First-principles data

At the r2SCAN level, an O atom (bonded to 1 In, 2 Ga and 1 Zn; 2.40 Å from the defect) at an O vacancy (charge +2; the missing O was bonded to 1 Ga and 2 Zn; nearest metals Ga at 2.0 Å, Ga at 3.0 Å, Zn at 3.0 Å, Zn at 3.0 Å and Ga at 3.1 Å) in amorphous InGaZnO4 generated with a cooling rate of 270 K/ps (remark: such values missed their lab check; a learned potential made the glass; includes a lasting rearrangement of the glass) shows a C_Q (e²qQ/h) of ¹⁷O of -4.02 MHz and an electric-field-gradient (EFG) asymmetry η of 0.80.

At the r2SCAN level, an O atom (bonded to 2 In and 1 Zn; 3.42 Å from the defect) at an O vacancy holding one H (charge -1; as H on metal; the missing O was bonded to 4 In; nearest metals In at 1.9 Å, In at 2.1 Å, In at 2.3 Å, In at 2.6 Å and Zn at 3.1 Å) in a-InZnO (In:Zn = 1:1) (remark: such values missed their lab check; a learned potential made the glass; it may ionize in a larger cell; metals trap two of the electrons, and in HSE06 such forms are almost never as stable as charge +1) shows a C_Q (e²qQ/h) of ¹⁷O of 3.03 MHz and an electric-field-gradient (EFG) asymmetry η of 0.14.

At the LAK on r²SCAN geometries level, an O atom (bonded to 1 In and 3 Zn; 3.23 Å from the defect) at interstitial H (charge +1; as a hydroxyl; nearest metals Zn at 2.2 Å, Zn at 2.3 Å, Zn at 2.4 Å, In at 2.8 Å and In at 2.9 Å) in amorphous In-Ga-Zn oxide (In:Ga:Zn = 5:1:6) (remark: such values missed their lab check; a learned potential made the glass) shows a C_Q (e²qQ/h) of ¹⁷O of 1.06 MHz.

At the LAK on r²SCAN geometries level, an O atom (bonded to 2 In and 2 Ga at 1.89 to 2.27 Å) in amorphous multicomponent oxide with In, Ga and Zn cations in a mole ratio of 2:1:2 (defect-free, quenched sample 4) (remark: such values missed their lab check; a learned potential made the glass) shows a C_Q (e²qQ/h) of ¹⁷O of -2.49 MHz.

According to LAK on r²SCAN geometries, an O atom (bonded to 2 In and 1 Ga; 2.99 Å from the defect) at interstitial H (charge -1; as H on metal; nearest metals Ga at 1.8 Å, Zn at 1.9 Å, In at 2.0 Å, Ga at 3.3 Å and Zn at 3.7 Å) in amorphous multicomponent oxide with In, Ga and Zn cations in a mole ratio of 2:2:1 (remark: such values missed their lab check; a learned potential made the glass; usually not the lowest form at this charge) has a C_Q (e²qQ/h) of ¹⁷O of 4.50 MHz.

According to LAK on r²SCAN geometries, an O atom (bonded to 2 Ga and 1 Zn; 2.91 Å from the defect) (the higher in coupling of 2 such) at an O vacancy (charge 0; the missing O was bonded to 3 Ga; nearest metals Ga at 1.6 Å, Ga at 1.7 Å, Ga at 2.4 Å, Ga at 2.8 Å and Zn at 3.1 Å) in a-GaZnO (Ga:Zn = 2:1) (remark: such values missed their lab check; a learned potential made the glass; includes a lasting rearrangement of the glass) has a C_Q (e²qQ/h) of ¹⁷O of 5.23 MHz.

At the HSE06 on r²SCAN geometries level, an O atom (bonded to 1 In, 1 Ga and 1 Zn; 2.21 Å from the defect) at interstitial H (charge -1; as a hydroxyl; nearest metals Zn at 2.4 Å, Zn at 2.5 Å, Ga at 2.5 Å, Zn at 2.8 Å and In at 3.1 Å) in amorphous In-Ga-Zn oxide (In:Ga:Zn = 1:3:2) (remark: such values missed their lab check; a learned potential made the glass; metals trap two of the electrons, and in HSE06 such forms are almost never as stable as charge +1; includes a lasting rearrangement of the glass) shows a C_Q (e²qQ/h) of ¹⁷O of 4.41 MHz.

At the r2SCAN level, an O atom (bonded to 1 Ga and 3 Zn at 1.81 to 2.05 Å) in amorphous multicomponent oxide with In, Ga and Zn cations in a mole ratio of 1:1:4 (defect-free, quenched sample 2) (remark: such values missed their lab check; a learned potential made the glass) shows a C_Q (e²qQ/h) of ¹⁷O of -1.75 MHz and an electric-field-gradient (EFG) asymmetry η of 0.79.